Simulation summary

WC run on MgCdZn3Te5(010) [Cm], 8.8 Å thick finished: ionization potential (IP) = 5.41 eV
LDA run on RbLiPbCl6(11-20) [P312], 9.9 Å thick finished: ionization potential (IP) = 6.73 eV